Simulation summary

MACE-MPA-0 (machine-learned potential) predicts that spinel Si₂GeN₄ has a V/N of 8.9 Å³/atom. PBE predicts that W2TiMoSi8 (space group P-1) has a mean interatomic distance between titanium and its 10 nearest neighbouring atoms of 2.633 angstrom. PBEsol+D3(BJ) gives the (1 0 0) CdZn₂S₃ surface (space group I4̄m2) (7.9 Å film) a theoretical direct band gap of 1.933 eV. r²SCAN gives a neutral Hf vacancy defect (Vac(Hf)) in Hf₂Zr₂C₃N (space group R3̄m) (32-atom cell) an average nearest-neighbor outward relaxation at the defect site of 0.123 angstrom and a largest host-atom relaxation distance of 0.145 angstrom. PBE predicts that a film, in (010) orientation, of PbBi (about 13 Å thick (on the ordered crystal's own axes)) has a D(E) averaged from about 0.2 eV below to about 0.2 eV above EF of 0.516 states/eV per atom. MACE-MPA-0 (machine-learned potential) gives cubic spinel CuRh₂O₄ an E_f of -0.81 eV per atom. r²SCAN gives In substituting for Nb in NbMoS4 (space group P-6m2) (1 in 4) (remark: doubtful: it includes the strain energy of another functional's geometry) an energy of substitution of 4.10 eV. r2SCAN+rVV10 gives a neutral Sn vacancy in Ag4In2SnSb (space group Pmm2) (32-atom cell, from the pure elements) (remark: doubtful: it includes the strain energy of another functional's geometry) a defect formation enthalpy ΔHf of 0.33 eV.